Simulation summary

According to transition-state theory on rev-vdW-DF2//r2SCAN+rVV10, bis(ethylcyclopentadienyl)ruthenium adsorbed on a full inhibitor layer of (3-aminopropyl)triethoxysilane (bound by APTES → SiC9H22NO3* + H*; 1.7 per nm²) on amorphous Si3N4 with 4.3 NH2 and 4.3 NH per nm² (1.16 nm² cell) (remark: not checked against measurements; one patch of a glass that a learned potential made; the reference layer relaxed to a lower form; the slab has a lower form; with estimated vibrations) has an Arrhenius activation energy of molecular desorption at 250 °C of 0.67 eV, a log10 of the molecular desorption rate constant in s⁻¹ at 150 °C of 10.3, a log10 of the molecular desorption rate constant in s⁻¹ at 250 °C of 11.8 and a log10 of the molecular desorption rate constant in s⁻¹ at 350 °C of 12.8. According to transition-state theory on ωB97M-V//r2SCAN+rVV10, Mo(CO)6 adsorbed on a full inhibitor layer of trimethoxy(phenyl)silane (bound by SiPh(OMe)3 + H* → SiC8H11O2* + CH4O; 1.8 per nm²), less one molecule per cell, on amorphous Al$_2$O$_3$ with 7.2 OH/nm² (1.11 nm² cell) (remark: not checked against measurements; one patch of a glass that a learned potential made; the slab has a lower form; with estimated vibrations) has an Arrhenius activation energy of molecular desorption at 250 °C of 0.82 eV, a log10 of the molecular desorption rate constant in s⁻¹ at 150 °C of 7.6, a log10 of the molecular desorption rate constant in s⁻¹ at 250 °C of 9.5 and a log10 of the molecular desorption rate constant in s⁻¹ at 350 °C of 10.8. At the transition-state theory on HSE06-D3(BJ)//r2SCAN+rVV10 level, tetrakis(dimethylamido)hafnium adsorbed on a full inhibitor layer of dichlorodimethylsilane (bound by SiMe2Cl2 + H* → SiC2H6Cl* + HCl; 3.3 per nm²) on amorphous HfO$_2$ with 6.7 OH/nm² (1.19 nm² cell) (remark: not checked against measurements; one patch of a glass that a learned potential made; with estimated vibrations) shows an Arrhenius activation energy of molecular desorption at 250 °C of 0.67 eV, a log10 of the molecular desorption rate constant in s⁻¹ at 150 °C of 11.1 and a log10 of the molecular desorption rate constant in s⁻¹ at 250 °C of 12.6. At the transition-state theory on r2SCAN+rVV10 level, tris(acetylacetonato)ruthenium adsorbed on pristine Co(0001) (1.47 nm² cell) (remark: crowded by its periodic images; the adsorbed molecule has a nearly broken bond) shows an Arrhenius activation energy of molecular desorption at 250 °C of 2.86 eV, a log10(A$_{des}$ / s⁻¹) for molecular desorption at 250 °C of 22.0, a log10 of the molecular desorption rate constant in s⁻¹ at 150 °C of -12.1, a log10 of the molecular desorption rate constant in s⁻¹ at 250 °C of -5.5, a log10 of the molecular desorption rate constant in s⁻¹ at 350 °C of -1.2 and a log10 of the molecular desorption rate constant in s⁻¹ at 450 °C of 2.0. According to transition-state theory on HSE06-D3(BJ)//r2SCAN+rVV10, tricarbonyl(trimethylenemethane)ruthenium adsorbed on a full inhibitor layer of (dimethylamino)dimethyl(3,3,3-trifluoropropyl)silane (bound by SiMe2(C2H4CF3)(NMe2) + H* → SiC5H10F3* + C2H7N; 2.1 per nm²), less one molecule per cell, on amorphous SiO$_2$ with 4.1 OH/nm² (1.45 nm² cell) (remark: not checked against measurements; one patch of a glass that a learned potential made; the slab has a lower form; with estimated vibrations) has an Arrhenius activation energy of molecular desorption at 250 °C of 0.63 eV, a log10 of the molecular desorption rate constant in s⁻¹ at 150 °C of 10.0, a log10 of the molecular desorption rate constant in s⁻¹ at 250 °C of 11.5 and a log10 of the molecular desorption rate constant in s⁻¹ at 350 °C of 12.4. At the transition-state theory on rev-vdW-DF2//r2SCAN+rVV10 level, AlCl3 adsorbed on a full inhibitor layer of aniline (bound by aniline → C6H6N* + ½ H2; 2.6 per nm²), less one molecule per cell, on bare Mo(110) (1.54 nm² cell) (remark: not checked against measurements; with estimated vibrations) shows an Arrhenius activation energy of molecular desorption at 250 °C of 2.94 eV, a log10 of the molecular desorption rate constant in s⁻¹ at 150 °C of -18.1, a log10 of the molecular desorption rate constant in s⁻¹ at 250 °C of -11.4 and a log10 of the molecular desorption rate constant in s⁻¹ at 350 °C of -6.9. According to transition-state theory on HSE06-D3(BJ)//r2SCAN+rVV10, MoCl5 adsorbed on a full inhibitor layer of trimethoxy(propyl)silane (bound by Si(nPr)(OMe)3 + H* → SiC5H13O2* + CH4O; 2.0 per nm²), less one molecule per cell, on amorphous WO3 with 4.1 OH per nm² (a model of tungsten's native oxide) (1.46 nm² cell) (remark: not checked against measurements; one patch of a glass that a learned potential made; with estimated vibrations) has an Arrhenius activation energy of molecular desorption at 400 °C of 0.97 eV, a log10 of the molecular desorption rate constant in s⁻¹ at 250 °C of 7.9, a log10 of the molecular desorption rate constant in s⁻¹ at 400 °C of 10.0 and a log10 of the molecular desorption rate constant in s⁻¹ at 550 °C of 11.3. At the transition-state theory on r2SCAN+rVV10 level, tetrakis(dimethylamido)hafnium adsorbed on a full inhibitor layer of imidazole (bound by imidazole → C3H3N2* + ½ H2; 6.1 per nm²) on bare W(110) (1.48 nm² cell) (remark: not checked against measurements; with estimated vibrations) shows an Arrhenius activation energy of molecular desorption at 250 °C of 0.63 eV, a log10(A$_{des}$ / s⁻¹) for molecular desorption at 250 °C of 19.1, a log10 of the molecular desorption rate constant in s⁻¹ at 150 °C of 11.5 and a log10 of the molecular desorption rate constant in s⁻¹ at 250 °C of 13.0. At the transition-state theory on r2SCAN+rVV10 level, methoxo(methyl)bis(methylcyclopentadienyl)hafnium adsorbed on TiN(111), with a full layer of O in the places of the next N, and H on one O in three (1.62 nm² cell) (remark: not checked against measurements) shows an Arrhenius activation energy of molecular desorption at 250 °C of 1.21 eV, a log10(A$_{des}$ / s⁻¹) for molecular desorption at 250 °C of 19.9, a log10 of the molecular desorption rate constant in s⁻¹ at 150 °C of 5.5, a log10 of the molecular desorption rate constant in s⁻¹ at 250 °C of 8.3, a log10 of the molecular desorption rate constant in s⁻¹ at 350 °C of 10.1 and a log10 of the molecular desorption rate constant in s⁻¹ at 450 °C of 11.4. According to transition-state theory on rev-vdW-DF2//r2SCAN+rVV10, bis(cyclopentadienyl)ruthenium adsorbed on amorphous InGaZnO4 with 6.9 OH per nm² (1.16 nm² cell) (remark: not checked against measurements; one patch of a glass that a learned potential made; the slab has a lower form) has an Arrhenius activation energy of molecular desorption at 250 °C of 0.73 eV, a log10 of the molecular desorption rate constant in s⁻¹ at 150 °C of 7.8, a log10 of the molecular desorption rate constant in s⁻¹ at 250 °C of 9.5, a log10 of the molecular desorption rate constant in s⁻¹ at 350 °C of 10.6 and a log10 of the molecular desorption rate constant in s⁻¹ at 450 °C of 11.4. According to transition-state theory on optB88-vdW//r2SCAN+rVV10, H2O adsorbed on a full inhibitor layer of 3-hexyne (bound by hexyne → C6H9* + ½ H2; 3.0 per nm²) on pristine Pt(111) (1.67 nm² cell) (remark: r2SCAN+rVV10 missed its lab check on layers' densities and losses) has an Arrhenius activation energy of molecular desorption at 250 °C of 0.17 eV, a log10 of the molecular desorption rate constant in s⁻¹ at 150 °C of 11.7, a log10 of the molecular desorption rate constant in s⁻¹ at 250 °C of 12.1, a log10 of the molecular desorption rate constant in s⁻¹ at 350 °C of 12.4 and a log10 of the molecular desorption rate constant in s⁻¹ at 450 °C of 12.5. According to transition-state theory on r2SCAN+rVV10, bis(cyclopentadienyl)ruthenium adsorbed on Ru(0001) with 1 ML of H in fcc hollow sites (1.01 nm² cell) (remark: not checked against measurements; another reaction may be faster) has an Arrhenius activation energy of molecular desorption at 250 °C of 0.52 eV, a log10(A$_{des}$ / s⁻¹) for molecular desorption at 250 °C of 15.9, a log10 of the molecular desorption rate constant in s⁻¹ at 150 °C of 9.7, a log10 of the molecular desorption rate constant in s⁻¹ at 250 °C of 10.9, a log10 of the molecular desorption rate constant in s⁻¹ at 350 °C of 11.7 and a log10 of the molecular desorption rate constant in s⁻¹ at 450 °C of 12.3.